We ran PBEsol on cubic Ir3Cu (Pm-3m) and found that its volume is 13.6 A^3/atom.
We ran LAK on trigonal SnSi3 (P3m1) (-1% (0001) biaxial strain) and found that its theoretical band gap is 0.38 eV.
When CoNiSi4 (P4/mmm) is calculated with TPSS (remark: doubtful: it includes the strain energy of another functional's geometry), the ΔE_mix vs. Fm-3m CoSi2 and Fm-3m NiSi2 is -41.97 meV/atom.
We ran HSE06 on rhombohedral InBNSb (R3m) and found that its theoretical band gap is 0.00 eV.
We ran PBE on hexagonal TaB2 and found that its density of states within about 0.2 eV of the Fermi energy is 0.355 states/eV per atom and its average Fermi velocity is 8.445 10⁵ m/s.
When rock-salt CdO (uniaxially strained by +0.8% along [111]) is calculated with PBE+D3(BJ), the density of states within about 0.2 eV of the Fermi energy is 0.040 states/eV per atom.
We ran PBEsol on D022 Al3Nb (uniaxially strained by -2% along [110]) and found that its density of states within about 0.2 eV of the Fermi energy is 0.131 states/eV per atom, its isotropically averaged Drude plasma energy is 1.710 eV, its bulk resistivity × MFP, directional mean is 68.28 10⁻¹⁶ Ω m², its E(ε) − E(0) is 6.469 meV/atom and its uniaxial stress σ (positive in tension) is -6.804 GPa.
We ran PBE on RhPtIr2 (P4/mmm) (remark: doubtful: it includes the strain energy of another functional's geometry) and found that its E_f is 0.26 eV per atom.